First-principles data

Task: estimate the optB88-vdW//rev-vdW-DF2 result for the reaction SiCl* → Cl* + Si* on Mo/Si-terminated tetragonal MoSi2(110) (remark: not checked against measurements).
Answer: reaction energy (each species adsorbed separately) -0.45 eV

Q: What does r2SCAN+rVV10 give for a 3-atom Cu cluster on fluorinated α-Al2O3(0001), with 15.3 bridging F per nm² (lowest form found, unreacted with the surface) (remark: this method missed its lab check)?
A: The binding energy per atom against isolated adatoms (positive if bound) is 1.36 eV, the energy to detach one atom as an isolated adatom is 1.72 eV, the energy per atom relative to the bulk metal is 2.63 eV and the binding energy per atom against free atoms (positive if bound) is 1.50 eV.

Task: estimate the r2SCAN ΔSCF on r2SCAN+rVV10 geometries result for a C atom (bonded to 3 H and C; 2.4 Å above the adsorbate-free surface's top heavy atom) of intact adsorbed C2H6 on O-precovered Ru(0001) (0.25 ML, hcp sites, 2×2) (coverage 0.99 per nm²).
Answer: core-level C 1s binding energy (from the Fermi level, calibrated to one measured line) 284.37 eV

Task: estimate the DFT (LDA) result for Pca2₁ ZrO2 with 6.25% Gd on cation sites, compensated by vacancies on 1.56% of O sites ((001) film at -2% biaxial strain, one quasi-random Zr30Gd2O63 cell, single domain, axis 1 the long one and 3 along the polarization as counted from fluorite) (remark: not checked against measurements; the polar phase is strongly distorted; functionals disagree widely).
Answer: piezoelectric constant e33 2.37 C/m²

Task: estimate the LDA on r2SCAN+rVV10 geometries result for a free-standing (100) film of 6 cation layers cut from antipolar orthorhombic (Pbca) ZrO2 (indexed on a 10.1 × 5.3 × 5.1 Å cell, with 1 H2O taken up on each face per 27 Å² cell) (remark: not checked against measurements; sensitive to the arrangement of H).
Answer: magnitude of the difference between its faces' vacuum levels 0.00 eV

Q: What does scalar-relativistic CCSD(T) give for a single gas-phase pair of neutral V and As atoms (lowest electronic state found, relative to the separate atoms) (remark: not checked against measurements)?
A: The interaction energy (0.25 Å apart) is 8149.1 eV, the interaction energy (0.3 Å apart) is 5299.6 eV, the interaction energy (0.35 Å apart) is 3651.9 eV, the interaction energy (0.4 Å apart) is 2563.1 eV, the interaction energy (0.45 Å apart) is 1777.6 eV and the interaction energy (0.5 Å apart) is 1265.5 eV.

Task: estimate the HSE06 on r2SCAN geometries result for an O atom (bonded to 2 In and 1 Ga; 3.59 Å from the defect) at an O vacancy holding one H (charge -1; as H on metal; the missing O was bonded to 1 In, 1 Ga and 1 Zn; nearest metals Zn at 1.8 Å, In at 2.3 Å, Ga at 2.8 Å, Zn at 3.2 Å and Ga at 3.5 Å) in amorphous indium gallium zinc oxide with an atomic ratio of In:Ga:Zn = 1:3:2 (remark: such values missed their lab check; a learned potential made the glass; metals trap two of the electrons, and in HSE06 such forms are almost never as stable as charge +1; includes a lasting rearrangement of the glass).
Answer: quadrupole coupling C_Q of ¹⁷O 4.60 MHz

Task: estimate the harmonic transition-state theory on rev-vdW-DF2 result for the O*-assisted conversion of Ir(acac)2* to Ir(CH3C(O)CC(CH3)O)(acac)* + OH* on Ir(211) (acac: acetylacetonate) (remark: this method missed its lab check on barriers; the barrier may be too low, as DFT didn't follow the whole path; the barrier may be far too high, as the path may not begin at the reactant's lowest pose).
Answer: log10 of the forward rate constant in s⁻¹ (200 °C, per site at unit coverages) -11.3, log10 of the forward rate constant in s⁻¹ (300 °C, per site at unit coverages) -7.1, log10 of the forward rate constant in s⁻¹ (400 °C, per site at unit coverages) -4.1 and log10 of the backward rate constant in s⁻¹ (300 °C, per site at unit coverages) -10.7

Task: estimate the ωB97M-V/C-PCM//B3LYP-D4 result for the aqueous cleavage of the Si-Si bond of SiH(SiH3)2-SiH3 (a cluster model of silicon) by water (helped by F⁻) (3 further explicit waters, etchant at 1 mol/L, associative path) (remark: this method missed its lab check).
Answer: Gibbs energy barrier at 25 °C (largest rise from the reactants or any minimum reached first) 120.4 kJ/mol and log10 of the Eyring rate per bond in s⁻¹ (25 °C, 1 mol/L of etchant) -8.3

Task: estimate the DFT-r2SCAN result for germanium (space group Fd-3m, cubic) (in compression along [110], other stresses relaxed).
Answer: lowest phonon frequency (over a small supercell's wavevectors without the translations, negative if imaginary, at 14% compressive strain) 1.51 THz

Q: What does r2SCAN+rVV10 give for perovskite (SrTiO3)_8 containing 1 Ti-site Ta and 1 O-site N (lowest arrangement found, stress-free, space group P1, pseudocubic axes a ≤ b ≤ c) (remark: not checked against measurements)?
A: The lattice constant a is 3.897 Å, the lattice constant b is 3.898 Å, the lattice constant c is 3.954 Å, the volume per formula unit is 60.05 Å³ and the mean bond angle at the anions that join octahedra is 171.2 degrees.

Q: What does rev-vdW-DF2//r2SCAN+rVV10 give for BCl3 adsorbed on α-cristobalite SiO2(101) with 4.9 F per nm² (coverage 0.61 per nm², intact) (remark: not checked against measurements)?
A: The adsorption energy (negative if bound) is -0.28 eV.